Computed values

compound & case & method & remark & log10 of the reaction probability per collision (250 °C) \\
\hline
a-Si3N4 with an areal density of 4.3 per nm² for NH2 and 4.3 per nm² for NH & reaction [C5H7O2]* + Mo(C6H6)2 → [C5H7O2]Mo(C6H6)* + C6H6 at a full inhibitor layer of acetylacetone (enol) (bound by Hacac + NH2* → C5H7O2* + NH3; 3.4 per nm²), 1.16 nm² supercell, gas pressure 10 Pa & transition-state theory on optB88-vdW//r2SCAN+rVV10 & not checked against measurements; a structure isn't fully relaxed; from a constrained structure, not a true saddle; its edge-sharing tetrahedra may be unusually reactive; one patch of a glass that a learned potential made; the slab has a lower form; the top may be a constrained point on the way into the layer; with estimated vibrations & -12.7 \\